Computed values

crystal  space group  system  theory  remark  result
bare GaN (10-10) substrate  -  C atom (in C6H16NSi; bonded to 3 H and C; C-C 1.54 Å; one of 3 alike) of reacted SiH3(NiPr2) (split into C6H16NSi (on Ga and N) and H (on Ga)), coverage 1.01 per nm²  PBEsol ΔSCF on r²SCAN+rVV10 geometries  its lab check passed, but had no case like this; other products may be lower  C 1s BE (vs. E_vac of the adsorbate-free surface, one-point calibration to experiment) 290.48 eV
2H-MoTe2 (P63/mmc) with a substitutional Re_Mo density of 2.6×10²⁰ cm⁻³ (2% of the Mo sublattice)  -  bulk layered crystal, periodic array of neutral dopants, at the undoped r2SCAN+rVV10 lattice, site symmetry mm2, no spin-orbit coupling  LAK on r²SCAN+rVV10 geometries  not checked against measurements; another form is close in energy, and other methods may prefer it  height of the K conduction valley above the conduction band minimum, undoped host 0.171 eV; doped-minus-undoped energy of the conduction valley at K relative to the conduction band edge -0.016 eV; K valley depth below the valence band maximum (undoped host) 0.025 eV; change on doping of the energy by which the K valence valley sits below EV -0.005 eV
amorphous InGaZnO4 with 6.9×10¹⁴ OH/cm²  -  reaction O-H* + O-ZnEt* → (O)2Zn* + C2H6 (later ligand exchange; following O-H* + ZnEt2 → O-ZnEt* + C2H6; the grafted Zn is bonded to two O of the surface), 1.16 nm² cell  ωB97M-V//r²SCAN+rVV10  not checked against measurements; one patch of a glass that a learned potential made  reaction energy to separated products at the most favorable site found 0.74 eV
amorphous gallium zinc oxide with an atomic Ga:Zn ratio of 1:5  -  Ga atom (bonded to 4 O; 3.76 Å from the defect) at interstitial H (charge +1; as a hydroxyl; nearest metals Zn at 2.4 Å, Ga at 2.5 Å, Zn at 2.6 Å, Ga at 2.6 Å and Zn at 2.8 Å)  HSE06 on r²SCAN geometries  such values missed their lab check; a learned potential made the glass  NQCC C_Q for Ga-71 28.2 MHz
luzonite Ga3AlAs4  P-43m  Au on Al's site, an ordered alloy  HSE06 hybrid DFT  -  ZPL energy for electron capture by the -1 charge state 0.85 eV; Franck-Condon shift dFC for capture of an electron by a center of charge -1 0.18 eV; mean energy of the phonons coupled to electron capture by a center of charge -1 20 meV; lower-bound Huang-Rhys factor for capture of an electron by the defect with charge -1 9.0; classical NMP barrier (e⁻ capture, initial charge state -1) 0.62 eV; free-to-bound emission peak (radiative electron capture, initial q = -1) 0.67 eV
amorphous indium zinc oxide with an atomic In:Zn ratio of 2:1  -  H atom (of a hydroxyl; nearest O at 0.987 and 1.71 Å; its O has Zn at 1.99 Å (which has 4 O), In at 2.15 Å (5 O), Zn at 2.32 Å (5 O)) at interstitial H (charge +1; as a hydroxyl; nearest metals Zn at 2.3 Å, Zn at 2.4 Å, In at 2.7 Å, Zn at 2.9 Å and In at 2.9 Å)  r2SCAN meta-GGA  such values missed their lab check, which had only other elements; a learned potential made the glass  ²H quadrupolar coupling constant (C_Q) 0.226 MHz; ηQ 0.04
beta-Si3N4  P63/m  Ti on Si's site next to interstitial H, net spin 1 μB at charge 0 and 0 μB at charge -1, in a metastable form at charge 0  HSE06 hybrid DFT  -  transition level ε(0/−1) measured from the VBM 1.96 eV; transition level ε(0/−1) measured down from the CBM 3.81 eV
HfO2 (hafnium oxide)  #29  C_O-C_O complex, charge 0, at a 4-fold site of O, C1 symmetry, atom: one of the defect's two C, with 1 C and 4 Hf as neighbours  r2SCAN meta-GGA  -  highest single-atom vibrational wavenumber with all other atoms frozen 1024 cm^-1; Einstein wavenumber along the intermediate principal axis (all other atoms fixed) 742 cm^-1; Einstein wavenumber along the softest principal axis (all other atoms fixed) 430 cm^-1
Ru-Ti compound RuTi  #221  Sb_Ti center  r2SCAN meta-GGA  not checked against measurements  solution energy of Sb relative to bulk Sb and bulk Ti 1.17 eV
shorted MIM capacitor with a wurtzite Al0.67Sc0.33N(0001) dielectric and Mo(110) electrodes  -  8 cation planes thick, ordered alloy with zigzag chains of the rarer cation, bcc Mo strained to fit the film, abrupt single-domain model, with Ru in place of the metal of the electrode's first plane at its top interface  TASK on r²SCAN+rVV10 geometries  not checked against measurements; an electrode reconstructed; such voltages were far off in lab checks, mostly with the wrong sign  built-in voltage Vbi (top minus bottom electron barrier, D = 0) 0.28 V
isolated Ga atom on a single WS2 layer  -  -  transition-state theory on HSE06//r²SCAN+rVV10 with r²SCAN+rVV10's prefactor  the same calculation in r2SCAN+rVV10 missed its lab check on barriers; only a scale, as the barrier is under 3 kT  site-to-site jump frequency per path along the easiest direction at 25 °C 9.2e+10 s⁻¹; site-to-site jump frequency per path along the easiest direction at 100 °C 1.6e+11 s⁻¹; site-to-site jump frequency per path along the easiest direction at 250 °C 3.2e+11 s⁻¹; site-to-site jump frequency per path along the easiest direction at 400 °C 4.6e+11 s⁻¹
Ru (ruthenium)  #194  B_i-O_i defect pair, 96-site supercell  r2SCAN meta-GGA  not checked against measurements; may not be converged with the cell's size  binding energy of the lowest-energy configuration found (positive = attractive) 0.048 eV
gas-phase addition of SiH2Cl2 to OsO4 to form OsO3(SiH2ClO)Cl  -  -  transition-state theory with Eckart tunneling on ωB97M-V//ωB97X-D3(BJ)  not checked against measurements; may be far slower at low pressure  common logarithm of the limiting high-pressure reaction probability per collision at 100 °C -20.2; common logarithm of the limiting high-pressure reaction probability per collision at 200 °C -16.9; common logarithm of the limiting high-pressure reaction probability per collision at 300 °C -14.8; common logarithm of the limiting high-pressure reaction probability per collision at 400 °C -13.2
near-interfacial O-site C in a heterostructure of amorphous Al2O3 on bixbyite-phase In2O3(001)  -  0.4 Å into the amorphous Al2O3 from interface 1  HSE06 hybrid DFT  one site in one model; shallow levels aren't counted; the defect moves or rebonds away from this site; includes a wider rearrangement of the stack  energetically favoured defect charge with the Fermi level at the VB edge of bixbyite-type In2O3 6 e; equilibrium charge state (EF at the CBM of bixbyite-type In2O3) 4 e
bare Cu(100)  -  ordered monolayer of the thiol C6HF5S (R-SH → RS* + ½ H2, R = pentafluorophenyl), 2.63 molecules per nm², 1 per cell  rev-vdW-DF2  this kind of calculation missed its lab check; without the metal adatoms that real thiolates bind; such changes were mostly too negative  ΔWF upon coating 0.25 eV
amorphous In-Ga-Zn-O (In:Ga:Zn = 1:1:2)  -  H atom (neighbours Ga at 1.90 Å (which has 4 O), Zn at 2.02 Å (4 O), In at 2.05 Å (3 O); nearest O at 2.50 and 2.64 Å) at an O vacancy holding one H (charge 0; as H on metal; the missing O was bonded to 1 In, 1 Ga and 2 Zn; nearest metals In at 1.6 Å, Zn at 2.3 Å, Zn at 2.4 Å, Ga at 2.4 Å and Ga at 3.5 Å)  r2SCAN meta-GGA  not checked against measurements; a learned potential made the glass; this form is never the stable one in HSE06  ¹H Fermi contact hyperfine coupling 221 MHz; weakest principal hyperfine coupling to the hydrogen-1 nucleus 215 MHz; ¹H A-tensor principal value (middle by absolute value) 217 MHz; A_max(¹H) (hyperfine principal value of largest magnitude) 230 MHz
gaseous ZnEtI  -  name: ethyliodozinc  binary-encounter-Bethe (BEB) theory on G0W0 levels//ωB97X-D3(BJ)  this method missed its lab check  maximum total EI cross section 14.5 Å²
the reaction AlH(CH3)2* → AlH(CH3)* + CH3* on Al/Sc-terminated Al3Sc(111) precovered with 8.6 Cl per nm²  -  1.16 nm² cell  harmonic transition-state theory on RPBE//rev-vdW-DF2  any barrier to entering the layer is left out  base-10 logarithm of the reaction probability per incident gas molecule at 300 °C, if not blocked by the layer -18.4
amorphous In-Ga-Zn-O (In:Ga:Zn = 2:3:1)  -  Zn atom (neighbours O at 1.96, 1.99, 2.04 and 2.07 Å; nearest metal Ga at 2.62 Å; 3.15 Å from the defect) at an O vacancy holding one H (charge 0; as H on metal; the missing O was bonded to 3 In; nearest metals In at 2.0 Å, In at 2.1 Å, Ga at 2.4 Å, In at 2.6 Å and Ga at 3.1 Å)  LAK on r²SCAN geometries  not checked against measurements; a learned potential made the glass; it may ionize in a larger cell; the isotropic part lacks core polarization; this form is never the stable one in HSE06  zinc-67 isotropic hyperfine constant 46.0 MHz; principal ⁶⁷Zn hyperfine coupling constant of smallest magnitude 35.3 MHz; ⁶⁷Zn hyperfine coupling Ayy (intermediate-magnitude principal value) 42.0 MHz; largest-magnitude ⁶⁷Zn A-tensor principal component 60.7 MHz
amorphous gallium zinc oxide with an atomic Ga:Zn ratio of 5:1  -  O atom (neighbours Ga at 1.85 Å (which has 4 O), Ga at 1.85 Å (4 O), Zn at 1.99 Å (5 O)), defect-free, quenched sample 6  r2SCAN meta-GGA  not checked against measurements; a learned potential made the glass  initial-state O 1s core-level binding energy shift relative to the O average in the defect-free film -0.06 eV
bare Mo(110) slab  -  C atom (bonded to 2 H and 2 C; one of 2 alike) of intact adsorbed BuOH, coverage 0.89 per nm²  RPBE ΔSCF on r²SCAN+rVV10 geometries  not checked against measurements  core-level C 1s binding-energy shift (relative to C bonded to 2 H and 2 C in gaseous BuOH, a mean over 2 such atoms, after adding the adsorbate-free surface's work function) -0.79 eV
S on N's site with added H near the interface of Al2O3 on GaN(0001)  -  4.1 Å into the GaN from interface 1, the Ga face, (0001), of GaN against Al2O3  r2SCAN meta-GGA  one site in one model; a metastable level in HSE06; the same calculation in HSE06 missed its lab check  defect transition level (+1/0) above EV of GaN 1.06 eV
otherwise H-covered 3C-SiC(001)-2×1  -  reaction SiHCl3(g) → SiCl3* + H* (dissociative adsorption) at the two atoms of one dimer (bare Si and bare Si), 1.52 nm² cell  r²SCAN+rVV10  this method missed its lab check on barriers  activation barrier relative to the adsorbed state 0.40 eV; relative energy of the transition state (zero = separated reactants) -0.11 eV; barrier for the reverse reaction 2.80 eV; energetic span δE, max(Ej − Ei) with state j after state i 0.40 eV
AlAs (aluminum arsenide)  -  Ge_As center, charge +1, 2 unpaired electrons  r2SCAN meta-GGA  rough, as its electronic state depends on the k-points; sensitive to a small gap between the defect's levels  Ge–Al stretching force constant for the nearest Al atom 7.5 eV/Å²; bond-stretching force constant between germanium and each of its 2nd to 4th closest aluminum atoms 3.1 eV/Å²